Calculated properties

1. BiInNbTe₅ (P1, #1): r²SCAN+rVV10 (remark: the magnetic order is undecided) total magnetic moment per atom 0.12 Bohr magnetons per atom
2. Ge₂La₂N₅V (P1̄, #2): DFT (r2SCAN) total magnetic moment per atom 0.00 Bohr magnetons per atom
3. WSe3 (P1): r²SCAN+rVV10 total magnetic moment per atom 0.00 Bohr magnetons per atom
4. Ge₂Sb₄Se₃ (R3̄m, #166): r²SCAN+D4 total magnetic moment per atom 0.00 Bohr magnetons per atom
5. CaK₂Sc₂Te₅ (R3m, #160): DFT (r2SCAN) total magnetic moment per atom 0.00 Bohr magnetons per atom
6. CdMn₃O₈Ti₂ (Imm2, #44): hybrid DFT (HSE06) total magnetic moment per atom 0.00 Bohr magnetons per atom
7. Li₃MoN₃ (Cc, #9): r²SCANh total magnetic moment per atom 0.00 Bohr magnetons per atom
8. Ga₂O₆Ru (P3̄1m, #162): DFT (r2SCAN) total magnetic moment per atom 0.22 Bohr magnetons per atom
9. Ta3CoB4 (C2/m): DFT (r2SCAN) total magnetic moment per atom 0.00 Bohr magnetons per atom
10. MoN₄SrZn₂ (Pmn2₁, #31): DFT (r2SCAN) total magnetic moment per atom 0.00 Bohr magnetons per atom
11. GaMnTi₂ (F4̄3m, #216): DFT (r2SCAN) total magnetic moment per atom 0.00 Bohr magnetons per atom
12. ClCsO₄ (I4̄, #82): DFT (r2SCAN) total magnetic moment per atom 0.00 Bohr magnetons per atom
13. BiIn (P4₂/mnm, #136): r²SCAN+rVV10 total magnetic moment per atom 0.00 Bohr magnetons per atom
14. AlMn₆W (Pmmm, #47): DFT (r2SCAN) total magnetic moment per atom 0.23 Bohr magnetons per atom
15. Ba₃N₄Zn₃ (P1̄, #2): DFT (r2SCAN) total magnetic moment per atom 0.00 Bohr magnetons per atom
16. GaMoO2 (P21/m): DFT (r2SCAN) total magnetic moment per atom 0.00 Bohr magnetons per atom
17. Ga₂O₄Ti (P2/m, #10): DFT (r2SCAN) total magnetic moment per atom 0.00 Bohr magnetons per atom
18. O₉Sr₂V₃ (Cc, #9): hybrid DFT (HSE06) total magnetic moment per atom 0.00 Bohr magnetons per atom
19. Be₂C₂W (P3̄m1, #164): DFT (r2SCAN) total magnetic moment per atom 0.00 Bohr magnetons per atom
20. Hf₂O₅Pd (P1̄, #2): DFT (r2SCAN) (remark: the magnetic order is undecided) total magnetic moment per atom 0.01 Bohr magnetons per atom
21. NiO₄Se₂Ta₂ (P2₁/c, #14): r²SCAN+rVV10 total magnetic moment per atom 0.00 Bohr magnetons per atom
22. AsMnNa (P4/nmm, #129): DFT (r2SCAN) total magnetic moment per atom 0.00 Bohr magnetons per atom
23. CaCoMgS₄Sn (P2₁/m, #11): DFT (r2SCAN) total magnetic moment per atom 0.00 Bohr magnetons per atom
24. NbP2 (C2/m): DFT (r2SCAN) total magnetic moment per atom 0.00 Bohr magnetons per atom